AlIn2P3 (P3m1)
functional: DFT-HSE06
calculated band gap: 1.9 eV

BiMg2 (P6/mmm)
functional: DFT-r2SCAN
remark: doubtful
average DOS within approximately ±0.2 eV of the Fermi level: 0.493 states/eV per atom

ZrSiO4 (F-43m), (110) in-plane biaxial strain of -0.5%
functional: SevenNet-0 (machine-learned potential)
lowest zone-centre optic mode frequency (negative when imaginary): 30.59 cm-1

BaInAlO4 (R3m)
functional: DFT-PBEsol
formation energy per atom: -2.2 eV/atom

TaAs (I41md)
functional: rev-vdW-DF2
average volume per atom: 18 Å^3/atom

ZrNiAs (Pnma)
functional: DFT-PBE
unit-cell edge length a: 6.515 Å
b-axis length: 3.896 Å
cell length c: 7.340 Å

Al2PAs (P3m1), (0001) in-plane biaxial strain of +3.6%
functional: DFT-PBE
remark: doubtful
static dielectric constant ε0: 12

Sr2NaSiI (P4mm)
functional: DFT (LDA)
remark: doubtful: it includes the strain energy of another functional's geometry
formation energy per atom: -0.6 eV/atom

Al2CuIr (Cmme), (010) in-plane biaxial strain of +1.2%
functional: PET-OMAD-S (machine-learned potential)
energy relative to the unstrained structure: 4.000 meV atom⁻¹
avg. in-plane stress (+ = tension): 4.014 GPa

Hf3SnO8 (P-43m)
functional: DFT-PBEsol
remark: doubtful
mh* (harmonic average over directions): 1.596 m₀

TiN, (110) in-plane biaxial strain of +3%
functional: MEAM (force field)
lowest zone-centre optic mode frequency (negative when imaginary): 456.7 cm-1

SnSr6GeO2 (Pmma), ordered Pmma structure with 33% unlike-atom pairs
functional: optB88-vdW
remark: doubtful: it includes the strain energy of another functional's geometry
total energy with respect to the Imm2-ordered phase: -1.285 meV atom⁻¹